{"compound": "monoclinic Cd2Sn2As3Sb", "space_group": "C2, No. 5", "system": "neutral vacancy on the tin sublattice (VSn), vs. pure elements, 32 atoms/cell", "method": "PBEsol", "E_f [eV]": 1.21}
{"compound": "monoclinic Fe5Sn", "space_group": "P2/m, No. 10", "method": "r²SCAN", "magnetic moment [μ_B/atom]": 2.08}
{"compound": "Y3IrPd2Al3", "space_group": "P31m", "system": "neutral Al-on-Y antisite, 27-atom cell", "method": "optB86b-vdW", "average DOS within approximately ±0.4 eV of the Fermi level [states/eV per atom]": 0.657}
{"compound": "cubic MnTiF6", "space_group": "Fm-3m, No. 225", "method": "DD-r2SCANH", "theoretical max. energy gap near E_F [eV]": 6.158, "theoretical gap between the highest occupied and lowest unoccupied levels [eV]": 6.158, "max. atomic spin moment m_s [μ_B]": 4.500}
{"compound": "tetragonal BaCaAu2", "space_group": "P4/mmm, No. 123", "method": "SOGGA", "remark": "doubtful: it includes the strain energy of another functional's geometry", "ΔE_f [eV per atom]": -0.61}
{"compound": "Au2CuIn2Sn", "space_group": "P-4m2", "system": "Pb substituting for In (4-fold site), 1 in 8", "method": "BEEF-vdW", "remark": "doubtful: it includes the strain energy of another functional's geometry", "substitution energy E_sub [eV]": 0.33}
{"compound": "Cd3Zn5Se8", "space_group": "Pmm2", "system": "neutral Zn-on-Cd antisite (site 2 of 3), 32-atom cell, from the pure elements", "method": "r2SCAN+D4", "E_f [eV]": -0.20}
{"compound": "cubic MgO2", "system": "germanium substitutional on magnesium (GeMg), 1/16 substitution", "method": "HSE06", "remark": "doubtful: it includes the strain energy of another functional's geometry", "substitution energy E_sub [eV]": 5.47}
{"compound": "tetragonal MoCr4", "space_group": "I4/m, No. 87", "method": "r2SCAN+rVV10", "atomic volume [Å3/atom]": 12.2}
{"compound": "tetragonal Ni5AlSe2", "space_group": "I4/mmm, No. 139", "system": "two-dimensional crystal, 1 monolayer", "method": "r2SCAN+rVV10", "average DOS within approximately ±0.2 eV of the Fermi level [states/eV per atom]": 0.439}
{"compound": "rhombohedral CdHgSTe", "space_group": "R3m, No. 160", "system": "neutral vacancy on the tellurium sublattice (VTe) (next to 3 Cd and 1 Hg), 32-atom supercell", "method": "HSE06", "theoretical max. energy gap near E_F [eV]": 0.432, "theoretical gap between the highest occupied and lowest unoccupied levels [eV]": 0.432}
{"compound": "ZrIr2Zn", "space_group": "Fm-3m", "system": "neutral Ir vacancy, 32-atom cell", "method": "HSE06", "average DOS within approximately ±0.4 eV of the Fermi level [states/eV per atom]": 0.204}
{"compound": "orthorhombic Sr2Ag4GaSn3", "space_group": "C222, No. 21", "method": "r2SCAN+SOC", "average DOS within approximately ±0.4 eV of the Fermi level [states/eV per atom]": 0.448}
{"compound": "cubic ZrPtIn", "space_group": "F-43m, No. 216", "system": "(110) surface plane, 11.2 Å thick layer", "method": "r²SCAN", "mean NN distance [Å]": 2.705, "distance between the top and bottom atomic planes of the slab [Å]": 9.250, "shortest interatomic contact [Å]": 2.646}
{"compound": "hexagonal Hf2AsP", "space_group": "P63/mmc, No. 194", "system": "(11-20) surface plane, 9.2 Å thick layer", "method": "HSE06", "theoretical band gap [eV]": 0.00}
{"compound": "brookite TiO2", "space_group": "Pbca", "system": "(010) surface, 4.6 Å film", "method": "BLYP", "electron affinity [eV]": 4.45, "observed": "TiO2 (phase not stated): electron affinity = 4 eV"}
{"compound": "W", "method": "MS2", "average DOS within approximately ±0.4 eV of the Fermi level [states/eV per atom]": 0.469}
{"compound": "orthorhombic YAlN2", "space_group": "Pna21, No. 33", "system": "(010) surface plane, 7.0 Å thick layer", "method": "optB88-vdW", "theoretical band gap [eV]": 2.00}
{"compound": "orthorhombic Ca5PdGa2", "space_group": "Fmmm, No. 69", "system": "indium substitutional on gallium (InGa), 1/8 substitution", "method": "OFR2", "remark": "doubtful: it includes the strain energy of another functional's geometry", "substitution energy E_sub [eV]": 0.19}
{"compound": "rhombohedral KNa2Au3As2", "space_group": "R-3m, No. 166", "system": "lead substitutional on sodium (PbNa), 1/8 substitution", "method": "HSE06", "remark": "doubtful: it includes the strain energy of another functional's geometry", "substitution energy E_sub [eV]": 1.82}
{"compound": "CsSrBr3", "space_group": "R3c", "system": "(11-20) surface, 16.7 Å film", "method": "HSE06", "electron affinity [eV]": 2.02}
{"compound": "CaCuW2O8", "space_group": "P-1", "system": "neutral Cu-on-W antisite, 36-atom cell", "method": "SOGGA", "remark": "doubtful: the moment doesn't fit the electron count, so bands are partly filled on this k-mesh", "total magnetization of the cell [μ_B]": 1.572, "max. atomic spin moment m_s [μ_B]": 0.619}
{"compound": "trigonal BaScP2O8", "space_group": "P-3m1, No. 164", "system": "antimony substitutional on phosphorus (SbP), 1/6 substitution", "method": "PBEsol", "average DOS within approximately ±0.4 eV of the Fermi level [states/eV per atom]": 0.702}
{"compound": "tetragonal MgLa2P2", "space_group": "P4/mbm, No. 127", "system": "(100) surface plane, 11.5 Å thick layer", "method": "PBEsol", "average DOS within approximately ±0.2 eV of the Fermi level [states/eV per atom]": 0.460}
{"compound": "trigonal TiZrO", "space_group": "P3m1, No. 156", "method": "MACE-MPA-0 (machine-learned potential)", "atomic volume [Å3/atom]": 14.3}
{"compound": "CoAl6Si2", "space_group": "P31m", "system": "In substituting for Si, 1 in 12", "method": "HSE06", "remark": "doubtful", "substitution energy E_sub [eV]": 0.83}
{"compound": "orthorhombic ScAuSnS2Se", "space_group": "Cmcm, No. 63", "method": "HSE06", "atomic volume [Å3/atom]": 23.6}
{"compound": "RbKPb2Sb2", "space_group": "Cm", "method": "HSE06", "theoretical band gap [eV]": 0.59}
{"compound": "orthorhombic CsB2TaO6", "space_group": "Pmn21, No. 31", "system": "hafnium substitutional on tantalum (HfTa), 1/4 substitution", "method": "SevenNet-0+D3(BJ) (machine-learned potential)", "substitution energy E_sub [eV]": -0.23}
{"compound": "delafossite PdCoO2", "space_group": "R-3m", "method": "SOGGA11", "average DOS within approximately ±0.4 eV of the Fermi level [states/eV per atom]": 0.333}
{"compound": "monoclinic BiP", "space_group": "P2/m, No. 10", "system": "neutral vacancy on the phosphorus sublattice (VP), 32-atom supercell", "method": "PBEsol", "average DOS within approximately ±0.4 eV of the Fermi level [states/eV per atom]": 0.337}
{"compound": "V2RhPd2", "space_group": "I4/mmm", "method": "HSE06", "theoretical band gap [eV]": 0.00}